Simulation summary

We ran r2SCAN meta-GGA on Be2 Ca1 P2 (space group P-3m1, #164) and found that its compression modulus is 85 GPa.
When Rh2WO7 (space group P-1) is calculated with r2SCAN+rVV10, the mass density is 7.78 g/cm^3, the E_compound − E_competing phases is 75 meV atom⁻¹, the E_coh is 5.46 eV atom⁻¹ and the density of states at the Fermi level is 0.28 per eV per atom.
We ran r2SCAN meta-GGA on Mn3Fe3Si2B (space group P-62m) and found that its mass density is 6.45 g/cm^3, its E_compound − E_competing phases is 65 meV atom⁻¹, its E_coh is 4.63 eV atom⁻¹ and its density of states at the Fermi level is 0.59 per eV per atom.
When As2 O9 V3 (space group P2_1, #4) is calculated with r2SCAN+U, the average volume per atom is 13 Å3/atom.
We ran r2SCAN meta-GGA on Fe4 Hf1 Zr1 (space group F-43m, #216) and found that its maximum on-site magnetic moment is 2.49 Bohr magnetons, its saturation magnetization is 0.96 T, its absolute DOS spin polarization at EF is 6 % and its FM stabilisation energy against the most favourable competing order is 162 meV per magnetic atom.
We ran r2SCAN meta-GGA on Fe2 H1 Pt1 (space group I4mm, #107) and found that its G is 57 GPa and its Young's modulus E is 155 GPa.
We ran r2SCAN meta-GGA on Ag1 Ru1 V2 (space group P4/nmm, #129) and found that its mass density is 8.95 g/cm^3, its E_compound − E_competing phases is 204 meV atom⁻¹, its E_coh is 4.70 eV atom⁻¹ and its density of states at the Fermi level is 0.70 per eV per atom.
We ran r2SCAN meta-GGA on Al1 B1 Mn3 (space group Pm-3m, #221) and found that its compression modulus is 97 GPa.